{"formula": "Li4Cd2SnPd", "sg": "P4/mmm", "xc": "DFT (LDA)", "remark": "doubtful: it includes the strain energy of another functional's geometry", "energy of mixing from Li2CdPd and Li2CdSn in the Fm-3m structure [meV/atom]": 20.70}
{"formula": "Li8Cd4Sn3Pd", "sg": "Pm-3m", "xc": "MACE-MPA-0 (machine-learned potential)", "energy of mixing from Li2CdPd and Li2CdSn in the Fm-3m structure [meV/atom]": 5.000}